{"formula": "CaB2SiS6", "sg": "P1", "xc": "vdW-DF3-opt1", "calculated electronic band gap [eV]": 2.49}
{"formula": "GaAg2BiS4", "sg": "I-4", "xc": "DFT-PBEsol", "E_form [eV per atom]": -0.33}
{"formula": "BiTl2CsF6", "sg": "R3", "xc": "HISS+SOC", "calculated min. direct gap [eV]": 5.684, "directionally averaged hole effective mass (harmonic mean) [m_e]": 2.696}
{"formula": "RuWSi2", "sg": "P-6m2", "xc": "BEEF-vdW", "remark": "without LO-TO splitting", "ω_max(Γ) [cm^-1]": 425}